According to r²SCAN, Al<sub>Y</sub><sup>0</sup> (next to 5 Al, 6 Y and 4 Zn) in Al<sub>3</sub>Zn<sub>2</sub>Y<sub>3</sub> [Cmcm, orthorhombic] (calculated in a cell of 48 atoms) has a N(E) within ~0.4 eV of E<sub>F</sub> of 0.565 states/eV per atom. According to HSE06, a neutral Ba vacancy in Ba2AgGa4Ge3 [P-4m2] (30-atom cell) has a N(E) within ~0.4 eV of E<sub>F</sub> of 0.288 states/eV per atom. According to HSE06, Cu<sub>3</sub>AsTe<sub>4</sub> [Pmn2<sub>1</sub>, orthorhombic] has a N(E) within ~0.4 eV of E<sub>F</sub> of 0.134 states/eV per atom. At the HSE12s+SOC level, Ti<sub>Nb</sub> (3-fold site) in NbN [P-62m, hexagonal] (1 of 18 replaced) shows a N(E) within ~0.4 eV of E<sub>F</sub> of 0.081 states/eV per atom. At the LDA level, Si<sub>In</sub> (site 2 of 2) in In<sub>4</sub>Ag<sub>15</sub>Au [P4/mmm, tetragonal] (1 of 8 replaced) shows a N(E) within ~0.4 eV of E<sub>F</sub> of 0.302 states/eV per atom. At the HISS level, Sn<sub>4</sub>AlAg<sub>3</sub>Ca<sub>2</sub> [C222, orthorhombic] shows a N(E) within ~0.4 eV of E<sub>F</sub> of 0.168 states/eV per atom. According to MS-B86bl, W<sub>Nb</sub> in cubic Laves phase Co<sub>2</sub>Nb (1 of 8 replaced) has a N(E) within ~0.4 eV of E<sub>F</sub> of 1.437 states/eV per atom. According to OFR2, a neutral V_Mn center in CaMnNiP₂ [I-4m2] (25-site supercell) has a N(E) within ~0.4 eV of E<sub>F</sub> of 0.526 states/eV per atom. At the r²SCAN level, N substituting for O in Zr3NbO [R-3m] (1 in 7) shows a N(E) within ~0.4 eV of E<sub>F</sub> of 0.697 states/eV per atom. At the PBEsol level, CdAlIn<sub>6</sub>Mg<sub>8</sub> [I4/mmm, tetragonal] shows a N(E) within ~0.4 eV of E<sub>F</sub> of 0.385 states/eV per atom and a ΔH<sub>mix</sub> relative to Mg<sub>4</sub>In<sub>3</sub>Cd (P4/mmm) and Mg<sub>4</sub>In<sub>3</sub>Al (P4/mmm) of 3.284 meV per atom. At the TASK level, Bi<sub>2</sub>IrO<sub>6</sub> [Pc, monoclinic] shows a N(E) within ~0.4 eV of E<sub>F</sub> of 0.482 states/eV per atom. According to r²SCAN, Fe<sub>Mn</sub> (site 2 of 2) in GaMn<sub>6</sub>Ge [P-6m2, hexagonal] (1 of 18 replaced) (remark: doubtful: the cells may be in different spin or electronic states, so their differences needn't come from the stated change) has a N(E) within ~0.4 eV of E<sub>F</sub> of 0.558 states/eV per atom, a near-E<sub>F</sub> spin polarization of 24.12 %, a total spin magnetic moment of the cell of 41.05 Bohr magnetons and a maximum spin magnetic moment on a single atom of 3.412 Bohr magnetons.